Simulation summary

1. Rh(hfac)(CO)₂(ads) → Rh(CF₃C(O)CC(CF₃)O)(CO)₂(ads) + H(ads) on Rh(111) bearing 15.9 Zn atoms per square nanometre, 1.57 nm² cell, hfac: hexafluoroacetylacetonate: rev-vdW-DF2 (remark: this method missed its lab check on clean surfaces' barriers; the barrier may be too high, as the path starts above the reactants' lowest state) E_TS − E_IS, with the adsorbed reactant as initial state 2.62 eV, apparent activation energy relative to the gas-phase reactant 1.68 eV, ΔE_a,app (covered − clean), with gas-phase reference states 3.69 eV
2. substitutional Cl at the O site in a-InGaZnO with In:Ga:Zn = 5:1:3, E_F at CBM, vs. ½Cl₂ and ½O₂, original O-site coordination: 1 Zn (1.99 Å) + 2 In (2.05, 2.09 Å): HSE (remark: a learned potential made the glass; not checked against measurements; one site in one model; includes a lasting rearrangement of the glass) ΔE_f (charge +1) 0.67 eV
3. sinoite (N₂OSi₂), boron–vacancy defect pair (B_{Si}–V_{N}), ground-state configuration in each charge state: r²SCAN (remark: not checked against measurements) relaxation volume in charge state 0 -10.9 Å3, formation energy sensitivity to equibiaxial tensile strain in the (001) plane for the defect with charge 0, ∂E_form/∂ε 107 meV/%, formation energy change per unit tensile strain under [100] uniaxial stress, defect charge 0 46 meV/%
4. amorphous In-Zn oxide (In:Zn = 2:1), In atom (with a share of the trapped electrons; neighbours O at 2.09, 2.23, 2.28 and 2.32 Å; nearest metal Zn at 3.12 Å; 2.8 Å from the defect) at interstitial H (charge -1; as a hydroxyl; nearest metals In at 2.4 Å, In at 2.6 Å, Zn at 2.7 Å, Zn at 2.7 Å and In at 2.8 Å): r²SCAN (remark: not checked against measurements; a learned potential made the glass; it may ionize in a larger cell; metals trap two of the electrons, and in HSE06 such forms are almost never as stable as charge +1; without the cell's charged background, about 0.2 eV higher per unit of positive charge; with the core hole its sign may differ) In 1s binding energy shift in the initial-state approximation, relative to the In mean in the pristine film 0.29 eV, defect-induced initial-state shift in the In 1s binding energy of the same atom 0.12 eV
5. clean RuAl(110), C atom (bonded to H and 2 C, and to Ru of the surface) of intact adsorbed (2,4-dimethylpentadienyl)(ethylcyclopentadienyl)ruthenium, coverage 1.00 × 10¹⁴ cm⁻²: r2SCAN ΔSCF on r2SCAN+rVV10 geometries (remark: its lab check passed, but had no case like this; partly dissociated, with a bond stretched by over 18%) C 1s binding energy (referenced to the Fermi level, calibrated to one measured line) 284.12 eV
6. fluorinated β-Ga₂O₃ (010) surface with an F coverage of 11.6 nm⁻², reaction Ga(NH2)* + 2 F* → Ga vacancy + GaF2(NH2)(g) at a top Ga atom (originally bonded to 3 F and 2 O), 1.37 nm^2 surface supercell: HSE06-D3(BJ)//r2SCAN+rVV10 (remark: not checked against measurements; the surface is metastable, as it has a lower form) desorption energy of the etching product 5.14 eV
7. N penetration into C49-TiSi₂ through its Si-terminated (021) surface, axes a < c < b, the most weakly bound atom of an adsorbed layer of 4.9 N atoms/nm² (4 per cell), with the others left on the surface, from its most stable site up to 2.37 Å deep to that 2.37 to 4.73 Å deep: RPBE + harmonic transition-state theory on rescaled rev-vdW-DF2 geometries and vibrations (remark: not checked against measurements; the real surface would probably be partly covered by its own adatoms) decadic logarithm of the 200 °C rate coefficient in s⁻¹ -14.3, decadic logarithm of the 300 °C rate coefficient in s⁻¹ -9.5, decadic logarithm of the 400 °C rate coefficient in s⁻¹ -6.2
8. initially unpassivated, dimerized germanium (100) in the buckled p(2×2) structure, after adsorbing 9.4 sulfur atoms per nm², removal of one surface atom as Ge(g), 1.28 nm^2 surface supercell: HSE06//r2SCAN+rVV10 (remark: not checked against measurements; a rebuilt layer, which a real surface needn't reach; an upper bound) energy cost of removal at the easiest site found, with any ligands abstracted from the surface 4.87 eV